First-principles data

O migration along a Σ3 [1-10](112) symmetric tilt boundary of bcc-Ta was studied in RPBE (remark: the same calculation in r2SCAN missed its lab check), where its segregation energy from its most stable site in bulk Ta (negative if bound) equals -0.31 eV.